Calculated properties

formula & space group & case & measured & functional & remark & result \\
\hline
YGaV$_2$O$_8$ & No. 82 & - & - & DFT-PBEsol & - & lowest zone-centre optic mode frequency (negative when imaginary) -61.31 cm^-1; direction-averaged optical dielectric constant 6.013; directionally averaged long-wavelength refractive index 2.452; birefringence Δn (n$_e$ − n$_o$) -0.191 \\
Rb2PoCl6 & I4/m & - & - & DFT-PBEsol & doubtful & hole conductivity effective mass (directional harmonic mean) 2.277 m₀ \\
geikielite (MgTiO3) & R-3 & - & band gap 3.7 eV (298 K) & DFT (LDA) & - & calculated E$_{gap}$ 3.64 eV \\
Sb$_2$Se$_2$Te & No. 166 & - & - & r²SCAN+rVV10 & - & calculated E$_{gap}$ 0.47 eV \\
RbNaMg$_2$P$_2$ & No. 99 & - & - & DFT-PBEsol & - & hole conductivity effective mass (directional harmonic mean) 0.701 m₀; arithmetic mean of the Voigt and Reuss shear moduli 15.93 GPa; Hill-averaged Young's modulus 39.47 GPa; C$_{11}$ 77.29 GPa; C$_{12}$ 6.76 GPa \\
Ca$_2$Ga$_3$Si & No. 8 & - & - & DFT-r2SCAN & - & mass density 4.236 g/cm³; mean NN distance 2.767 Å; cell length a 10.75 Å; b 4.290 Å; cell parameter along the c axis 7.076 Å; β (conventional cell) 130.3 deg \\
Ba3S2Se & P-3m1 & - & - & MS-B86bl & - & conduction-band effective mass 0.46 m₀ \\
CaHgCl$_2$ & No. 166 & shear strain of +2.25% between the [0001] and [11$\bar{2}$0] directions & - & DFT-r2SCAN & - & calculated E$_{gap}$ 3.41 eV \\
VZrCN & No. 109 & at the lattice parameters of VNbCN & - & rSCAN & - & D(E) averaged from about 0.2 eV below to about 0.2 eV above E$_F$ 0.535 states/eV per atom \\
BaSr$_2$Pb$_3$S$_6$ & No. 12 & - & - & r²SCAN0 & - & V/N 28.0 Å³ per atom \\
Hg2SeTe & I-42d & - & - & DFT-r2SCAN & - & V/N 32.5 Å³ per atom \\
MoW & No. 38 & - & - & DFT-r2SCAN & - & V/N 15.8 Å³ per atom \\